[r²SCAN+rVV10 with HSE06 band edges] rhombohedral antimony telluride (0001)/cubic magnesium silicide (111) heterojunction: valence offset (film less substrate) = -0.244 eV, conduction offset (film less substrate) = -0.570 eV
[r²SCAN+rVV10] cubic zinc selenide (110)/cubic magnesium ditelluride (110) stack: work of separation = 0.479 J/m², shortest distance across = 2.63 Å, interface dipole = 0.320 eV
[r²SCAN+rVV10] hexagonal zirconium(0001)/trigonal discandium carbide (0001) stack: work of separation = 3.07 J/m², shortest distance across = 3.39 Å, contact potential = 0.106 eV
[HSE06 with spin-orbit coupling where it matters, at 300 K] β-NaFeO2-type GeN2Zn: density-of-states mass of the holes in HSE06 = 1.57 mₑ
[r²SCAN+rVV10] hexagonal AuSn(10-10)/rhombohedral indium monoselenide (0001) stack (remark: this method failed a lab check: work of separation): work of separation = 0.304 J/m²
[r²SCAN+rVV10] cubic aluminum(100)/orthorhombic Sr2In2O5(100) stack: shortest distance across = 1.70 Å, interface dipole = 0.644 eV
[r²SCAN+rVV10] hexagonal yttrium disilicide (10-10)/cubic strontium oxide (100) stack (remark: this method failed a lab check: work of separation): work of separation = 0.760 J/m²
[r²SCAN with HSE06 band edges] sodium in contact with silicon(111) (remark: this method failed a lab check: a barrier's change between two contacts on one III–V crystal; this method failed a lab check: a barrier's change between two nitrides or other such compounds on Si or Ge): electron barrier = 0.752 eV, hole barrier = 0.367 eV [experiment: Na on Si: Schottky barrier for electrons = 0.43 eV (300 K, n-type)]
[r²SCAN+rVV10 with HSE06 band edges] orthorhombic SrCaSn(001)/cubic silicon(111) heterojunction: valence offset (film less substrate) = 0.310 eV, conduction offset (film less substrate) = -0.187 eV
[DFT-r2SCAN] NiPt–a-Al2O3 interface (remark: a learned potential made the glass; this method failed a lab check: effective work function on HfO₂): effective work function = 5.12 eV
[r²SCAN+rVV10] trigonal nickel ditelluride (0001)/rhombohedral GST124(0001) stack: shortest distance across = 3.64 Å, interface dipole = 0.168 eV
[r²SCAN+rVV10] rhombohedral alumina(01-12)/rhombohedral MgPdF6(01-12) stack: work of separation = 1.06 J/m², shortest distance across = 1.79 Å, interface dipole = -1.47 eV
[r²SCAN+rVV10] orthorhombic strontium zirconate (001)/cubic titanium cobalt antimonide (110) stack: work of separation = 2.25 J/m², shortest distance across = 1.87 Å, interface dipole = -1.34 eV
[r²SCAN+rVV10 with HSE06 band edges] orthorhombic TcP3(100)/hexagonal molybdenum ditelluride (0001) heterojunction: valence offset (film less substrate) = -0.0194 eV, conduction offset (film less substrate) = -0.278 eV
[r²SCAN+rVV10] C2/c Nb2O5(100) on F-43m AlSb(110): work of separation = 0.867 J/m², shortest distance across = 1.79 Å, interface dipole = 0.210 eV
[r²SCAN with HSE06 band edges] erbium antimonide in contact with In2AsP(001) (remark: this method failed a lab check: a barrier's change between two contacts on one III–V crystal; this method failed a lab check: a barrier's change between two nitrides or other such compounds on Si or Ge; 4f levels left out): electron barrier = -0.560 eV, hole barrier = 1.31 eV
[r²SCAN+rVV10] cubic zinc thioaluminate (110)/cubic cuprous oxide (110) stack: work of separation = 1.08 J/m², shortest distance across = 1.78 Å, interface dipole = 0.932 eV
[r²SCAN+rVV10] orthorhombic calcium titanate (010)/cubic boron nitride (110) stack: work of separation = 1.25 J/m², shortest distance across = 1.46 Å, interface dipole = -1.29 eV
[DFT-HSE06] InO (space group I4/mmm): theoretical least direct gap = 1.64 eV, theoretical band gap with spin-orbit coupling = 1.64 eV
[r²SCAN+rVV10 with HSE06 band edges] cubic scandium monosulfide (100) contact on cubic ceria(110) (remark: this method failed a lab check: a barrier's change between two metals on one substrate): electron barrier = 0.710 eV, hole barrier = 2.77 eV
[r²SCAN+rVV10] orthorhombic cadmium diphosphide (100)/hexagonal zinc oxide (11-20) stack: work of separation = 0.869 J/m², shortest distance across = 2.35 Å, interface dipole = -0.340 eV
[r²SCAN+rVV10 with HSE06 band edges] tetragonal hafnium oxide (001)/rhombohedral sodium yttrium sulfide (10-14) heterojunction: valence offset (film less substrate) = -2.66 eV, conduction offset (film less substrate) = 0.468 eV
[r²SCAN+rVV10] orthorhombic FeAl3Si2(001)/cubic aluminum(100) stack: work of separation = 2.09 J/m², shortest distance across = 2.44 Å, contact potential = 0.326 eV
[HSE06 + SOC] interface of In0.9375Al0.0625P with In0.8125Ga0.1875As0.625P0.375, (001) orientation, at the in-plane lattice constant of AlAs0.5Sb0.5: electron barrier from the first layer into the second = -0.333 eV, hole barrier from the first layer into the second = -0.306 eV, theoretical first layer's gap = 1.43 eV, theoretical second layer's gap = 0.788 eV